orthorhombic Ba₂Pt₂Cu (#71) was studied in DFT (r2SCAN), where its avg. Bader charge (Ba) equals 1.20 e, its avg. Bader charge (Pt) equals -1.12 e and its avg. Bader charge (Cu) equals -0.16 e.
orthorhombic Y₂AcS₄ (#63) was studied in DFT (r2SCAN), where its avg. Bader charge (Y) equals 1.92 e, its avg. Bader charge (Ac) equals 2.01 e and its avg. Bader charge (S) equals -1.46 e.
tetragonal Y₂ScMgO (#123) was studied in DFT (r2SCAN), where its avg. Bader charge (Y) equals 0.96 e, its avg. Bader charge (Sc) equals -0.07 e, its avg. Bader charge (Mg) equals -0.23 e and its avg. Bader charge (O) equals -1.61 e.
Within DFT (r2SCAN), ZnB9N (R-3m) is found to have an avg. Bader charge (Zn) of 1.08 e, an avg. Bader charge (B) of 0.11 e and an avg. Bader charge (N) of -2.11 e.
Within DFT (r2SCAN), hexagonal Y₃Ag₂In₃ (#189) is found to have an avg. Bader charge (Y) of 1.62 e, an avg. Bader charge (Ag) of -1.34 e and an avg. Bader charge (In) of -0.72 e.
Within DFT (r2SCAN), Y3CuGe3 (C2/m) is found to have an avg. Bader charge (Y) of 1.57 e, an avg. Bader charge (Cu) of -0.45 e and an avg. Bader charge (Ge) of -1.42 e.
triclinic C₂₁H₁₄N₂O₂ (#2) was studied in r2SCAN+rVV10, where its avg. Bader charge (C) equals 0.04 e, its avg. Bader charge (H) equals 0.08 e, its avg. Bader charge (O) equals -0.51 e and its avg. Bader charge (N) equals -0.49 e.
Within DFT (r2SCAN), monoclinic VPd₂Au₆ (#12) is found to have an avg. Bader charge (V) of 1.31 e, an avg. Bader charge (Pd) of -0.08 e and an avg. Bader charge (Au) of -0.19 e.
Within DFT (r2SCAN), hexagonal AuHf₃N₂ (#194) is found to have an avg. Bader charge (Au) of -1.58 e, an avg. Bader charge (Hf) of 1.87 e and an avg. Bader charge (N) of -2.01 e.
Within r2SCAN+rVV10, monoclinic BiCrSe₂ (#11) is found to have an avg. Bader charge (Bi) of 0.41 e, an avg. Bader charge (Cr) of 1.26 e and an avg. Bader charge (Se) of -0.84 e.
orthorhombic Y₃InO (#40) was studied in r2SCAN+rVV10, where its avg. Bader charge (Y) equals 1.37 e, its avg. Bader charge (In) equals -2.43 e and its avg. Bader charge (O) equals -1.47 e.
RbK2CeBr6 (P21/c) was studied in r2SCAN+U, where its avg. Bader charge (Rb) equals 0.85 e, its avg. Bader charge (K) equals 0.87 e, its avg. Bader charge (Ce) equals 2.00 e and its avg. Bader charge (Br) equals -0.77 e.
monoclinic Bi₄Po₃Se₃ (#8) was studied in r2SCAN+rVV10, where its avg. Bader charge (Bi) equals 0.83 e, its avg. Bader charge (Po) equals -0.29 e and its avg. Bader charge (Se) equals -0.82 e.
Within DFT (r2SCAN), cubic MgRhAgIn (#216) is found to have an avg. Bader charge (Mg) of 1.60 e, an avg. Bader charge (Rh) of -1.30 e, an avg. Bader charge (Ag) of -0.63 e and an avg. Bader charge (In) of 0.33 e.
Within DFT (r2SCAN), orthorhombic LuNiGe₃ (#65) is found to have an avg. Bader charge (Lu) of 1.66 e, an avg. Bader charge (Ni) of -0.58 e and an avg. Bader charge (Ge) of -0.36 e.
Within DFT (r2SCAN), Ti6IrGa3 (P21/m) is found to have an avg. Bader charge (Ti) of 0.99 e, an avg. Bader charge (Ir) of -2.24 e and an avg. Bader charge (Ga) of -1.23 e.